Calculated properties

Compound; Space group; Theory; Reflectance (450 nm) [%]; Reflectance (550 nm) [%]; Reflectance (633 nm) [%]; Reflectance (650 nm) [%]
YIrBi; F-43m; r2SCAN+rVV10; 47; 36; 38; 36
NiZn2Al; P6_3/mmc; r2SCAN; 56; 46; 46; 46
MgCu6Ge2; P4/mmm; r2SCAN; 56; 57; 59; 60
Rh8Zn5B4; Cmmm; r2SCAN; 44; 49; 51; 52
Sc2SiAs; Cmcm; r2SCAN; 43; 44; 40; 39
CaMgGa3; Cmcm; r2SCAN; 49; 49; 54; 53
YMgGa4; Immm; r2SCAN; 63; 63; 63; 62
La3In5; Cmcm; r2SCAN; 49; 52; 54; 55